Simulation summary

| Compound | Space group | System | Method | Remark | Result |
|---|---|---|---|---|---|
| K3Y(BO3)2 | Pnnm | holes | r²SCAN+SOC | - | thermopower at 900 K for a doping level of 1e+18 cm⁻³ 746 uV/K; thermopower at 900 K for a doping level of 1e+19 cm⁻³ 548 uV/K; thermopower at 900 K for a doping level of 1e+20 cm⁻³ 350 uV/K; thermopower at 900 K for a doping level of 1e+21 cm⁻³ 158 uV/K |
| Dy2O3 (dysprosium sesquioxide) | P-3m1 | electrons in the conduction band | hybrid DFT (HSE06) | - | thermopower at 900 K for a doping level of 1e+18 cm⁻³ -714 uV/K; thermopower at 900 K for a doping level of 1e+19 cm⁻³ -517 uV/K; thermopower at 900 K for a doping level of 1e+20 cm⁻³ -325 uV/K; thermopower at 900 K for a doping level of 1e+21 cm⁻³ -173 uV/K |
| cubic barium dichloride | - | electrons in the conduction band | r²SCAN+SOC | - | thermopower at 900 K for a doping level of 1e+18 cm⁻³ -740 uV/K; thermopower at 900 K for a doping level of 1e+19 cm⁻³ -542 uV/K; thermopower at 900 K for a doping level of 1e+20 cm⁻³ -345 uV/K; thermopower at 900 K for a doping level of 1e+21 cm⁻³ -164 uV/K |
| Ba2Si3O8 | P21 | holes | r²SCAN+SOC | The holes are so heavy that they may hop rather than move in bands, which the calculation assumes | thermopower at 900 K for a doping level of 1e+18 cm⁻³ 800 uV/K; thermopower at 900 K for a doping level of 1e+19 cm⁻³ 602 uV/K; thermopower at 900 K for a doping level of 1e+20 cm⁻³ 403 uV/K; thermopower at 900 K for a doping level of 1e+21 cm⁻³ 204 uV/K |
| Pu2C3-type diyttrium tricarbide | - | electrons in the conduction band | HSE06+SOC | - | thermopower at 900 K for a doping level of 1e+18 cm⁻³ -11 uV/K; thermopower at 900 K for a doping level of 1e+19 cm⁻³ -11 uV/K; thermopower at 900 K for a doping level of 1e+20 cm⁻³ -15 uV/K; thermopower at 900 K for a doping level of 1e+21 cm⁻³ -47 uV/K |
| Ge(TeO3)2 | P21/c | mobile holes (h⁺) | r²SCAN+SOC | - | thermopower at 900 K for a doping level of 1e+18 cm⁻³ 822 uV/K; thermopower at 900 K for a doping level of 1e+19 cm⁻³ 624 uV/K; thermopower at 900 K for a doping level of 1e+20 cm⁻³ 426 uV/K; thermopower at 900 K for a doping level of 1e+21 cm⁻³ 232 uV/K |
| pseudowollastonite-type BaGeO3 | C2/c | electrons | r²SCAN+SOC | - | thermopower at 900 K for a doping level of 1e+18 cm⁻³ -538 uV/K; thermopower at 900 K for a doping level of 1e+19 cm⁻³ -341 uV/K; thermopower at 900 K for a doping level of 1e+20 cm⁻³ -158 uV/K |
| Sc2Se3 | C2/m | electrons | HSE06+SOC | - | thermopower at 900 K for a doping level of 1e+18 cm⁻³ -645 uV/K; thermopower at 900 K for a doping level of 1e+19 cm⁻³ -449 uV/K; thermopower at 900 K for a doping level of 1e+20 cm⁻³ -256 uV/K; thermopower at 900 K for a doping level of 1e+21 cm⁻³ -91 uV/K |
| Cd4TeSe3 | Pmm2 | electrons in the conduction band | HSE06+SOC | - | thermopower at 900 K for a doping level of 1e+18 cm⁻³ -359 uV/K; thermopower at 900 K for a doping level of 1e+19 cm⁻³ -177 uV/K |
| Ga4Se3S | P63mc | electrons in the conduction band | r²SCAN+SOC | - | thermopower at 900 K for a doping level of 1e+18 cm⁻³ -679 uV/K; thermopower at 900 K for a doping level of 1e+19 cm⁻³ -481 uV/K; thermopower at 900 K for a doping level of 1e+20 cm⁻³ -288 uV/K; thermopower at 900 K for a doping level of 1e+21 cm⁻³ -124 uV/K |
| Cu2BeSnTe4 | I-4 | holes | r²SCAN+SOC | The undoped crystal's own electrons and holes change the coefficient by 10 μV/K or more up to 10¹⁸ per cm³ at 300 K, up to 10¹⁹ at 600 K and up to 10²⁰ at 900 K, and the second set's often at heavier doping and lower temperature too. Those values, of which some even have their sign reversed, hang on the gap, and on giving electrons and holes the same relaxation time. r2SCAN usually makes a gap too narrow. HSE06 gives these bands a gap of 0.57 eV | thermopower at 900 K for a doping level of 1e+18 cm⁻³ -24 uV/K; thermopower at 900 K for a doping level of 1e+19 cm⁻³ 9 uV/K; thermopower at 900 K for a doping level of 1e+20 cm⁻³ 171 uV/K; thermopower at 900 K for a doping level of 1e+21 cm⁻³ 99 uV/K |
| GaTaO4 (gallium orthotantalate) | C2/m | mobile holes (h⁺) | HSE06+SOC | The holes are so heavy that they may hop rather than move in bands, which the calculation assumes | thermopower at 900 K for a doping level of 1e+18 cm⁻³ 898 uV/K; thermopower at 900 K for a doping level of 1e+19 cm⁻³ 700 uV/K; thermopower at 900 K for a doping level of 1e+20 cm⁻³ 502 uV/K; thermopower at 900 K for a doping level of 1e+21 cm⁻³ 304 uV/K |
| Na3MgHP2O8 | P-1 | mobile holes (h⁺) | r²SCAN+SOC | - | thermopower at 900 K for a doping level of 1e+18 cm⁻³ 819 uV/K; thermopower at 900 K for a doping level of 1e+19 cm⁻³ 621 uV/K; thermopower at 900 K for a doping level of 1e+20 cm⁻³ 423 uV/K; thermopower at 900 K for a doping level of 1e+21 cm⁻³ 226 uV/K |
| WMoO6 | Amm2 | mobile holes (h⁺) | r²SCAN+SOC | - | thermopower at 900 K for a doping level of 1e+18 cm⁻³ 825 uV/K; thermopower at 900 K for a doping level of 1e+19 cm⁻³ 626 uV/K; thermopower at 900 K for a doping level of 1e+20 cm⁻³ 428 uV/K; thermopower at 900 K for a doping level of 1e+21 cm⁻³ 230 uV/K |
| CdZn4Se5 | R3m | mobile holes (h⁺) | r²SCAN+SOC | - | thermopower at 900 K for a doping level of 1e+18 cm⁻³ 604 uV/K; thermopower at 900 K for a doping level of 1e+19 cm⁻³ 408 uV/K; thermopower at 900 K for a doping level of 1e+20 cm⁻³ 226 uV/K; thermopower at 900 K for a doping level of 1e+21 cm⁻³ 101 uV/K |
| La2ZnTi2O8 | P-4m2 | mobile holes (h⁺) | HSE06+SOC | - | thermopower at 900 K for a doping level of 1e+18 cm⁻³ 842 uV/K; thermopower at 900 K for a doping level of 1e+19 cm⁻³ 644 uV/K; thermopower at 900 K for a doping level of 1e+20 cm⁻³ 446 uV/K; thermopower at 900 K for a doping level of 1e+21 cm⁻³ 254 uV/K |
| CaMg2As2 | P-3m1 | electrons in the conduction band | r²SCAN+SOC | - | thermopower at 900 K for a doping level of 1e+18 cm⁻³ -686 uV/K; thermopower at 900 K for a doping level of 1e+19 cm⁻³ -488 uV/K; thermopower at 900 K for a doping level of 1e+20 cm⁻³ -291 uV/K; thermopower at 900 K for a doping level of 1e+21 cm⁻³ -110 uV/K |
| Ag3Ga3SiSe8 | P-4 | electrons in the conduction band | HSE06+SOC | - | thermopower at 900 K for a doping level of 1e+18 cm⁻³ -415 uV/K; thermopower at 900 K for a doping level of 1e+19 cm⁻³ -224 uV/K; thermopower at 900 K for a doping level of 1e+20 cm⁻³ -81 uV/K |
| SrYCuTe2S | Cmcm | electrons | r²SCAN+SOC | The undoped crystal's own electrons and holes change the coefficient by 10 μV/K or more up to 10¹⁸ per cm³ at 900 K, and the second set's often at heavier doping and lower temperature too. Those values hang on the gap, and on giving electrons and holes the same relaxation time. r2SCAN usually makes a gap too narrow. HSE06 gives these bands a gap of 1.04 eV | thermopower at 900 K for a doping level of 1e+18 cm⁻³ -309 uV/K; thermopower at 900 K for a doping level of 1e+19 cm⁻³ -349 uV/K; thermopower at 900 K for a doping level of 1e+20 cm⁻³ -171 uV/K |
| ScVO4 | P2/c | holes | r²SCAN+SOC | - | thermopower at 900 K for a doping level of 1e+18 cm⁻³ 787 uV/K; thermopower at 900 K for a doping level of 1e+19 cm⁻³ 588 uV/K; thermopower at 900 K for a doping level of 1e+20 cm⁻³ 392 uV/K; thermopower at 900 K for a doping level of 1e+21 cm⁻³ 207 uV/K |
| BaBiAlS4 | P21/m | electrons | r²SCAN+SOC | - | thermopower at 900 K for a doping level of 1e+18 cm⁻³ -773 uV/K; thermopower at 900 K for a doping level of 1e+19 cm⁻³ -575 uV/K; thermopower at 900 K for a doping level of 1e+20 cm⁻³ -376 uV/K; thermopower at 900 K for a doping level of 1e+21 cm⁻³ -178 uV/K |
| BeTe | F-43m | holes | HSE06+SOC | - | thermopower at 900 K for a doping level of 1e+18 cm⁻³ 590 uV/K; thermopower at 900 K for a doping level of 1e+19 cm⁻³ 393 uV/K; thermopower at 900 K for a doping level of 1e+20 cm⁻³ 207 uV/K; thermopower at 900 K for a doping level of 1e+21 cm⁻³ 78 uV/K |
| Sr3AlAs3 | Cmce | electrons in the conduction band | HSE06+SOC | - | thermopower at 900 K for a doping level of 1e+18 cm⁻³ -584 uV/K; thermopower at 900 K for a doping level of 1e+19 cm⁻³ -388 uV/K; thermopower at 900 K for a doping level of 1e+20 cm⁻³ -208 uV/K; thermopower at 900 K for a doping level of 1e+21 cm⁻³ -82 uV/K |
| zinc aluminate spinel | - | mobile holes (h⁺) | r²SCAN+SOC | - | thermopower at 900 K for a doping level of 1e+18 cm⁻³ 843 uV/K; thermopower at 900 K for a doping level of 1e+19 cm⁻³ 644 uV/K; thermopower at 900 K for a doping level of 1e+20 cm⁻³ 446 uV/K; thermopower at 900 K for a doping level of 1e+21 cm⁻³ 249 uV/K |
| MgZr(SO4)3 | R3c | electrons in the conduction band | r²SCAN+SOC | The electrons are so heavy that they may hop rather than move in bands, which the calculation assumes | thermopower at 900 K for a doping level of 1e+18 cm⁻³ -784 uV/K; thermopower at 900 K for a doping level of 1e+19 cm⁻³ -585 uV/K; thermopower at 900 K for a doping level of 1e+20 cm⁻³ -386 uV/K; thermopower at 900 K for a doping level of 1e+21 cm⁻³ -185 uV/K |
| BiTa3O9 | P21/m | holes | HSE06+SOC | - | thermopower at 900 K for a doping level of 1e+18 cm⁻³ 756 uV/K; thermopower at 900 K for a doping level of 1e+19 cm⁻³ 558 uV/K; thermopower at 900 K for a doping level of 1e+20 cm⁻³ 360 uV/K; thermopower at 900 K for a doping level of 1e+21 cm⁻³ 164 uV/K |
| InBr3 (indium tribromide) | C2/m | electrons in the conduction band | HSE06+SOC | - | thermopower at 900 K for a doping level of 1e+18 cm⁻³ -635 uV/K; thermopower at 900 K for a doping level of 1e+19 cm⁻³ -439 uV/K; thermopower at 900 K for a doping level of 1e+20 cm⁻³ -260 uV/K; thermopower at 900 K for a doping level of 1e+21 cm⁻³ -114 uV/K |
| Zn5TeSe4 | R3m | electrons in the conduction band | r²SCAN+SOC | The undoped crystal's own electrons and holes change the coefficient by 10 μV/K or more up to 10¹⁸ per cm³ at 900 K, and the second set's often at heavier doping and lower temperature too. Those values hang on the gap, and on giving electrons and holes the same relaxation time. r2SCAN usually makes a gap too narrow. HSE06 gives these bands a gap of 1.17 eV | thermopower at 900 K for a doping level of 1e+18 cm⁻³ -364 uV/K; thermopower at 900 K for a doping level of 1e+19 cm⁻³ -192 uV/K; thermopower at 900 K for a doping level of 1e+20 cm⁻³ -66 uV/K |
| BaLa2O4 | Cmcm | electrons in the conduction band | r²SCAN+SOC | - | thermopower at 900 K for a doping level of 1e+18 cm⁻³ -606 uV/K; thermopower at 900 K for a doping level of 1e+19 cm⁻³ -408 uV/K; thermopower at 900 K for a doping level of 1e+20 cm⁻³ -217 uV/K; thermopower at 900 K for a doping level of 1e+21 cm⁻³ -72 uV/K |
| caesium silver bismuth chloride double perovskite | Fm-3m | electrons in the conduction band | r²SCAN+SOC | - | thermopower at 900 K for a doping level of 1e+18 cm⁻³ -691 uV/K; thermopower at 900 K for a doping level of 1e+19 cm⁻³ -493 uV/K; thermopower at 900 K for a doping level of 1e+20 cm⁻³ -296 uV/K; thermopower at 900 K for a doping level of 1e+21 cm⁻³ -100 uV/K |
| AuTe2I | Pmma | mobile holes (h⁺) | HSE06+SOC | - | thermopower at 900 K for a doping level of 1e+18 cm⁻³ 18 uV/K; thermopower at 900 K for a doping level of 1e+19 cm⁻³ 20 uV/K; thermopower at 900 K for a doping level of 1e+20 cm⁻³ 38 uV/K; thermopower at 900 K for a doping level of 1e+21 cm⁻³ 49 uV/K |
| Mg2SiO4 | Fd-3m | electrons | r²SCAN+SOC | - | thermopower at 900 K for a doping level of 1e+18 cm⁻³ -520 uV/K; thermopower at 900 K for a doping level of 1e+19 cm⁻³ -324 uV/K; thermopower at 900 K for a doping level of 1e+20 cm⁻³ -145 uV/K |